Calculated properties

BaPdBiO6 [P312]; TM; formation enthalpy -1.18 eV per atom
LuAuO2 [R-3m]; DFT (PBEsol); volume 15.4 Å^3/atom
K2PdClBr3 [Amm2]; PBEsol+DMFT; largest paramagnetic-state d-shell local moment at long times 0.007 μB; largest instantaneous d-shell magnetic moment 0.803 μB
InGa4Sb5 [R3m], +1.2% biaxial strain in the (0001) plane; CHGNet 0.3.0 (machine-learned potential) (remark: without LO-TO splitting); top zone-centre optical mode 142 cm⁻¹